{"compound": "amorphous Ta2O5 with 4.7 OH per nm²", "system": "reaction O-H* + Hf(NMe2)4 → O-Hf(NMe2)3* + HNMe2 (Hf(NMe2)4 = tetrakis(dimethylamido)hafnium) at a full inhibitor layer of (dimethylamino)trimethylsilane (bound by SiMe3(NMe2) + H* → SiC3H9* + C2H7N; 3.9 per nm²), less one molecule per cell,, 1.27 nm² cell, gas at 10 Pa", "method": "transition-state theory on rev-vdW-DF2//r2SCAN+rVV10", "remark": "not checked against measurements; an unconfirmed saddle; one patch of a glass that a learned potential made; the slab has a lower form; with estimated vibrations", "Arrhenius activation energy of the reaction from the adsorbed state (250 °C) [eV]": 0.40, "log10 of the rate constant of the reaction from the adsorbed state in s⁻¹ (250 °C)": 5.8, "log10 of the reverse rate constant in s⁻¹ (250 °C)": 11.6, "log10 of the reaction probability per collision (250 °C)": -9.0}
{"compound": "aqueous cleavage of the Si-O bond of Si(CH3)3-OSi(OH)3 (a cluster model of a silylated oxide or low-k film) by HF with H3PO4", "system": "direct mechanism with no adduct intermediate, 3 additional explicit waters, preformed etchant complex at 1 mol/L", "method": "ωB97M-V/SMD//B3LYP-D4", "remark": "this method missed its lab check", "electronic energy of the reactant complex relative to the separated reactants [kJ/mol]": -55.8, "electronic energy of the transition state relative to the separated reactants (Si-F forms, Si-O breaks and 2 H transfers) [kJ/mol]": 30.3, "electronic energy of the product complex relative to the separated reactants [kJ/mol]": -55.1}
{"compound": "the gas-phase reaction WOCl2 → WOCl + Cl", "method": "r2SCAN-D4//PBE0-D3(BJ)", "remark": "a ground state's spin is unsure", "reaction enthalpy at 298 K [kJ/mol]": 456.9}
{"compound": "cubic gallium phosphide GaP", "space_group": "No. 216", "system": "(110) antiphase boundary, rigidly shifted along the boundary plane from the ideal structure, periodicity 29 Å", "method": "TASK on r2SCAN geometries", "remark": "not checked against measurements", "theoretical band gap narrowing [eV]": 0.578, "valence band edge relative to the perfect crystal's [eV]": 0.502, "conduction band edge relative to the perfect crystal's [eV]": -0.076}